{"formula": "amorphous indium gallium zinc oxide with an atomic ratio of In:Ga:Zn = 1:1:2", "case": "O atom (bonded to 1 Ga and 2 Zn; 3.43 Å from the defect) at an O vacancy (charge 0; the missing O was bonded to 2 In and 2 Zn; nearest metals Zn at 1.7 Å, In at 1.8 Å, In at 2.5 Å, Zn at 2.6 Å and Zn at 3.5 Å)", "xc": "r2SCAN", "remark": "not checked against measurements; a learned potential made the glass; with the core hole its sign may differ", "initial-state O 1s binding-energy shift (relative to its element's mean in the defect-free film) [eV]": -0.29, "initial-state O 1s binding-energy shift (relative to the same atom without the defect) [eV]": -0.01}